With SevenNet-l3i5 (machine-learned potential), we obtain for ordered Ti$_{0.25}$Zr$_{0.75}$O$_{2}$ [I4/mmm, #139] an enthalpy of formation of -3.1 eV per atom. With SevenNet-l3i5 (machine-learned potential), we obtain for Br3 Cl3 Ge2 Rb2 [P$\bar{4}$m2, #115] an enthalpy of formation of -1.2 eV per atom. With DFT-r2SCAN, we obtain for C3 Hf1 Ta2 [P$\bar{3}$m1, #164] an enthalpy of formation of -0.9 eV per atom. With PBE+U, we obtain for C2 Co1 Li2 O6 [Fdd2, #43] an enthalpy of formation of -2.0 eV per atom. Calculations on C2 Hf1 Si1 [P3m1, #156] with DFT-PBEsol yield an enthalpy of formation of -0.1 eV per atom. Calculations on Li4 Na1 S4 Tl3 [P$\bar{4}$3m, #215] with WC (remark: doubtful: it includes the strain energy of another functional's geometry) yield an enthalpy of formation of -0.7 eV per atom. With PET-OMat-S (machine-learned potential), we obtain for ordered Ge$_{2.5}$Si$_{1.5}$C [Cm, #8] an enthalpy of formation of 0.3 eV per atom. Calculations on S3 Sn1 Zn1 [P3m1, #156] (space group Cm before optimization) with PBE+D3(BJ) yield an enthalpy of formation of -0.5 eV per atom. Calculations on C2 Mn3 Pr1 [P6/mmm, #191] with DFT-PBE (remark: doubtful) yield an enthalpy of formation of -0.2 eV per atom. With LAK, we obtain for C1 Hf1 Ta1 W1 [P$\bar{6}$m2, #187] (remark: doubtful: it includes the strain energy of another functional's geometry) an enthalpy of formation of -0.2 eV per atom. With PBE+U, we obtain for Co1 Cr8 Mg3 O16 [Cm, #8] an enthalpy of formation of -2.5 eV per atom. Calculations on Ir1 Li2 O6 Re1 [R3, #146] with DFT-PBEsol yield an enthalpy of formation of -1.6 eV per atom.